isolated system of one neutral vanadium atom and one neutral yttrium atom, lowest electronic state found | scalar-relativistic r²SCAN | highest occupied molecular orbital (HOMO) energy at r = 1.2 Å -3.89 eV | highest occupied molecular orbital (HOMO) energy at r = 1.3 Å -3.53 eV | highest occupied molecular orbital (HOMO) energy at r = 1.4 Å -3.18 eV | highest occupied molecular orbital (HOMO) energy at r = 1.5 Å -2.82 eV | highest occupied molecular orbital (HOMO) energy at r = 1.6 Å -2.63 eV | highest occupied molecular orbital (HOMO) energy at r = 1.8 Å -3.24 eV
bare Mo(110), MoCl5 adsorbed on a full inhibitor layer of CF3COOH (bound by CF3COOH → C2OF3* + O* + ½ H2; 3.9 per nm²), less one molecule per cell,, 1.54 nm² cell, gas at 10 Pa | transition-state theory on rev-vdW-DF2//r²SCAN+rVV10 (remark: not checked against measurements; the inhibitors move aside, over an unknown barrier; with estimated vibrations) | base-10 logarithm of the equilibrium fractional coverage of the intact adsorbate at 400 °C, without reactions -1.7
gas-phase reaction MgCl(NCO) → MgCl + NCO | a collision-limit estimate on ωB97M-V//PBE0-D3(BJ) (remark: not checked against measurements) | log10 k∞ (s⁻¹), upper bound, 200 °C -32.7 | log10 k∞ (s⁻¹), upper bound, 300 °C -23.8 | log10 k∞ (s⁻¹), upper bound, 400 °C -17.6
pseudomorphic Ru on monolayer h-BN, 2 monolayers | r²SCAN+rVV10 | electronic work function (EWF) 5.28 eV | shortest interfacial bond length to substrate N 3.27 Å | atoms-in-molecules (AIM) charge per atom of the first layer 0.00 e | absolute value of the Hirshfeld-projected spin moment per atom, top layer 0.00 Bohr magnetons | d-band center of the top layer relative to the Fermi level -1.99 eV
α-cristobalite SiO2(101) with 4.9 Si-H per nm², etch step (*O)3SiH + HCl(g) → (*O)2SiHCl + *OH (HCl breaking the Si-O back bond), 1.63 nm² cell | r²SCAN+rVV10 (remark: charges from the smooth valence density) | total Bader charge of the gas-derived atoms at the transition state -0.04 e | q_Bader summed over the atoms from the gas (adsorbed product state) -0.09 e
Ge-H hydrolysis of GeH(GeH₃)(OH)-H by H2O (Ge cluster model, aqueous), 3 further explicit waters, in pure water, direct path with no adduct | r²SCAN-D4/SMD//B3LYP-D4 (remark: this method missed its lab check; ωB97M-V's barriers for Ge and SiGe are far above those from measured etch rates) | activation free energy at 25 °C (largest rise from the reactants or any earlier minimum) 137.0 kJ mol⁻¹ | log10 of the Eyring rate constant per bond (s⁻¹) in pure water at 25 °C -11.2
Ca/Zr co-substituted wurtzite AlN with cation-site fractions of 8.33% Ca and 8.33% Zr, (0001) film at 0% biaxial strain, one quasi-random Al40Ca4Zr4N48 cell | DFT-r2SCAN (remark: not checked against measurements) | a lattice parameter 3.211 Å | unit-cell edge c 5.057 Å
ScF3(100) at its sixfold site, reaction Sc(acac)2* + F* → Sc vacancy + ScF(acac)2(g) at a top Sc atom (originally bonded to 6 F), 1.62 nm² cell | r²SCAN+rVV10 (remark: not checked against measurements; a state may be metastable; crowded by its periodic images; includes a rearrangement of the surface; the vacancy's form may be peculiar to r2SCAN+rVV10) | desorption energy of the etching product 4.15 eV